Simulation summary

[DFT-LDA] Hg3Se2Te in Cc, (010) slab, 6.7 Å thin film: ionisation energy = 5.4 eV
[DFT (PBEsol)] double perovskite Ca2FeMoO6, (010) slab, 5.5 Å thin film: ionisation energy = 3.2 eV
[DFT-LDA] CdHgTe2 in P21/c, two-dimensional crystal, 1L: ionisation energy = 5.4 eV
[HSE06 hybrid DFT] Cu2CrSe4, point defect Ga_Cu in a sheet, substituted fraction x = 1/8: ionisation energy = 5.8 eV
[PBEsol+D3(BJ)] BiSb5SeTe8 in Cm, two-dimensional crystal, 1L (remark: doubtful): ionisation energy = 5.0 eV
[HISS] Ba2SnTe3 in C2/c, (001) surface, 4.5 Å film: ionisation energy = 4.4 eV
[HISS] YZnAsO in R-3m, (11-20) slab, 7.8 Å thin film: ionisation energy = 4.7 eV
[HSE06 hybrid DFT] Ag2HgGeS2Se2 in Fmm2, (110) surface, 5.8 Å film: ionisation energy = 6.4 eV
[DFT-LDA] Cd2ZnSe3, (110) film, about 8 Å thick ({21-30} on the underlying hexagonal axes): ionisation energy = 6.0 eV
[rVV10] YPSe4 in P-1, two-dimensional crystal, 1L: ionisation energy = 6.1 eV
[DFT (PBEsol)] MgSiPAs, slab model of the (010) surface, ~8 Å slab cut parallel to the {110} planes of the tetragonal parent structure: ionisation energy = 5.2 eV
[r2SCAN meta-GGA] InGa2P2Sb in Imm2, (010) slab, 8.2 Å thin film: ionisation energy = 4.5 eV
[r2SCAN meta-GGA] LaOH in R-3m, (11-20) slab, 6.0 Å thin film: ionisation energy = 3.9 eV
[HSE06 hybrid DFT] La5PSb4 in I4/mmm, (100) surface, 9.0 Å film: ionisation energy = 3.6 eV
[HSEsol] hexagonal Na3P, (10-10) slab, 4.3 Å thin film: ionisation energy = 2.5 eV
[HISS] Sc2GaAlN4 in C2/m, (010) slab, 6.1 Å thin film: ionisation energy = 4.9 eV
[r²SCAN+D3(BJ)-ATM] InSe2, two-dimensional crystal: ionisation energy = 5.9 eV
[rev-vdW-DF2] HfTe, slab model of the (11-20) surface, thickness ≈ 7 Å, Se substituted for the outermost Te: ionisation energy = 3.8 eV
[optB88-vdW] Ba2HgAsSb in P21/m, (010) slab, 9.4 Å thin film: ionisation energy = 3.9 eV
[HISS] Mg2MnI6 in P-31m, sheet, 1 layer: ionisation energy = 7.2 eV
[DFT-LDA] D4-ordered AgSbTe2, (110) slab, 12.0 Å thin film: ionisation energy = 4.5 eV
[r²SCAN+D3(BJ)] NaIBr2 in P63/mmc, (11-20) slab, 11.5 Å thin film: ionisation energy = 6.0 eV
[HISS+SOC] Ca2AuO2Br in R-3m, (11-20) surface, 5.7 Å film: ionisation energy = 5.4 eV
[HSE06 hybrid DFT] YInSe3 in R3c, (11-20) slab, 10.6 Å thin film: ionisation energy = 6.6 eV
[DFT-LDA] PbCdSnTe3 in Imm2, (010) slab, 9.4 Å thin film: ionisation energy = 4.7 eV
[TASK] Te2Se in P63mc, two-dimensional crystal, 1L (remark: doubtful): ionisation energy = 5.8 eV
[HSE06 hybrid DFT] Cu2CdSiSSe3 in Cm, (010) slab, 8.0 Å thin film: ionisation energy = 6.2 eV
[HISS+SOC] BeCu2I4 in I-42m, (101) surface, 21.0 Å film: ionisation energy = 6.4 eV
[r2SCAN meta-GGA] Cs2UO4 in I4/mmm, (100) slab, 6.5 Å thin film: ionisation energy = 3.2 eV
[r2SCAN meta-GGA] Ag2GaBO4 in I-4, (100) surface, 4.8 Å film: ionisation energy = 4.9 eV
[DFT-LDA] KCN in Cc, (010) surface, 6.5 Å film: ionisation energy = 6.0 eV
[r²SCAN+D3(BJ)] Y2O2BrI in P4mm, sheet, 1 layer: ionisation energy = 6.5 eV